First-principles data

Si(100)-(2×1), with one H on each dimer atom, reaction Si-H* + Ir(acac)3 → Si-Ir(acac)2* + Hacac (ligand exchange on a hydrogen-ended surface), 1.18 nm² cell
functional: rev-vdW-DF2//r2SCAN+rVV10
remark: not checked against measurements; crowded by its periodic images
barrier height referenced to the adsorbed state: 1.84 eV
activation energy of the reverse reaction starting from the adsorbed products: 1.39 eV
overall activation energy, largest rise from any state to a later one, with desorption included: 1.84 eV